DFT results

Within r²SCAN+rVV10, TaS₃ (C2/m, monoclinic) (at 300 K) is found to have a cubic forces at classical thermal displacements percent of harmonic of 14, a four phonon percent of heat carrying phonons scattering of 4 and a tunnelling percent of conductivity of 2.
Within r2SCAN, Al₂AsP (P4̄m2, tetragonal) (at 300 K) is found to have a cubic forces at classical thermal displacements percent of harmonic of 16, a four phonon percent of heat carrying phonons scattering of 7 and a tunnelling percent of conductivity of 0.00.
MgFeGeO4 (Imma) (at 600 K) was studied in r²SCAN+U, where its cubic forces at classical thermal displacements percent of harmonic equals 23, its four phonon percent of heat carrying phonons scattering equals 6 and its tunnelling percent of conductivity equals 8.
Within r2SCAN, MgCd4O5 (I-4) (at 300 K) is found to have a cubic forces at classical thermal displacements percent of harmonic of 23, a four phonon percent of heat carrying phonons scattering of 13 and a tunnelling percent of conductivity of 2.
δ-Ho₂Si₂O₇ (Pnma, orthorhombic) (at 600 K) was studied in r2SCAN, where its cubic forces at classical thermal displacements percent of harmonic equals 18, its four phonon percent of heat carrying phonons scattering equals 8 and its tunnelling percent of conductivity equals 18.
CaAl2Si2O8 (P-3c1) (at 300 K) was studied in r2SCAN, where its cubic forces at classical thermal displacements percent of harmonic equals 13, its four phonon percent of heat carrying phonons scattering equals 6 and its tunnelling percent of conductivity equals 4.
Within r2SCAN, Y3CuGeSe7 (P63) (at 600 K) is found to have a cubic forces at classical thermal displacements percent of harmonic of 25, a four phonon percent of heat carrying phonons scattering of 15 and a tunnelling percent of conductivity of 37.
Within r2SCAN, AgZnGaS₃ (Cm, monoclinic) (at 300 K) is found to have a cubic forces at classical thermal displacements percent of harmonic of 21, a four phonon percent of heat carrying phonons scattering of 29 and a tunnelling percent of conductivity of 3.
CaLa₂PtO₆ (P2₁/c, monoclinic) (at 600 K) was studied in r2SCAN, where its cubic forces at classical thermal displacements percent of harmonic equals 22, its four phonon percent of heat carrying phonons scattering equals 16 and its tunnelling percent of conductivity equals 28.
Nb3Cr3C (Fd-3m) (at 600 K) was studied in r2SCAN, where its cubic forces at classical thermal displacements percent of harmonic equals 16, its four phonon percent of heat carrying phonons scattering equals 7 and its tunnelling percent of conductivity equals 5.
CrSnRuO6 (P42nm) (at 300 K) was studied in r²SCAN+U, where its cubic forces at classical thermal displacements percent of harmonic equals 15, its four phonon percent of heat carrying phonons scattering equals 2 and its tunnelling percent of conductivity equals 1.
Within r2SCAN, Sr₂ZnPN (P2₁/m, monoclinic) (at 600 K) is found to have a cubic forces at classical thermal displacements percent of harmonic of 27, a four phonon percent of heat carrying phonons scattering of 12 and a tunnelling percent of conductivity of 9.
Within r²SCAN+rVV10, In2S3 (Cmc21) (at 300 K) is found to have a cubic forces at classical thermal displacements percent of harmonic of 18, a four phonon percent of heat carrying phonons scattering of 9 and a tunnelling percent of conductivity of 3.
ScOCl (Pmmn, orthorhombic) (at 300 K) was studied in r²SCAN+rVV10, where its cubic forces at classical thermal displacements percent of harmonic equals 15, its four phonon percent of heat carrying phonons scattering equals 24 and its tunnelling percent of conductivity equals 2.
AgFeV2O7 (P-1) (at 300 K) was studied in r²SCAN+U, where its cubic forces at classical thermal displacements percent of harmonic equals 16, its four phonon percent of heat carrying phonons scattering equals 26 and its tunnelling percent of conductivity equals 37.
Zr₂RuPtBi₂ (I4̄2d, tetragonal) (at 600 K) was studied in r2SCAN, where its cubic forces at classical thermal displacements percent of harmonic equals 19, its four phonon percent of heat carrying phonons scattering equals 6 and its tunnelling percent of conductivity equals 5.
Within r²SCAN+rVV10, BaCaMgP₂ (Cmc2₁, orthorhombic) (at 300 K) is found to have a cubic forces at classical thermal displacements percent of harmonic of 17, a four phonon percent of heat carrying phonons scattering of 6 and a tunnelling percent of conductivity of 4.
Within r2SCAN, La₃FeGaS₇ (P6₃, hexagonal) (at 300 K) is found to have a cubic forces at classical thermal displacements percent of harmonic of 19, a four phonon percent of heat carrying phonons scattering of 13 and a tunnelling percent of conductivity of 32.
PtCu3 (Pm-3m) (at 300 K) was studied in r2SCAN, where its cubic forces at classical thermal displacements percent of harmonic equals 19, its four phonon percent of heat carrying phonons scattering equals 8 and its tunnelling percent of conductivity equals 2.
Ca₅Bi₃F (I4/mcm, tetragonal) (at 600 K) was studied in r²SCAN+rVV10, where its cubic forces at classical thermal displacements percent of harmonic equals 26, its four phonon percent of heat carrying phonons scattering equals 19 and its tunnelling percent of conductivity equals 31.
GaSiS₃ (P3̄1m, trigonal) (at 600 K) was studied in r²SCAN+rVV10, where its cubic forces at classical thermal displacements percent of harmonic equals 21, its four phonon percent of heat carrying phonons scattering equals 12 and its tunnelling percent of conductivity equals 16.
Within r²SCAN+U, PbFeO(BO₃) (Pnma, orthorhombic) (at 300 K) is found to have a cubic forces at classical thermal displacements percent of harmonic of 14, a four phonon percent of heat carrying phonons scattering of 8 and a tunnelling percent of conductivity of 11.
BaCo₂(PO₄)₂ (R3̄, rhombohedral) (at 300 K) was studied in r²SCAN+U, where its cubic forces at classical thermal displacements percent of harmonic equals 14, its four phonon percent of heat carrying phonons scattering equals 8 and its tunnelling percent of conductivity equals 7.
MnCu3 (Pm-3m) (at 600 K) was studied in r2SCAN, where its cubic forces at classical thermal displacements percent of harmonic equals 26, its four phonon percent of heat carrying phonons scattering equals 22 and its tunnelling percent of conductivity equals 9.